We ran r²SCAN on Cs2AcLaTeS3 (Pm) and found that its mean distance between the tellurium site and the 3 closest atoms is 3.267 Å.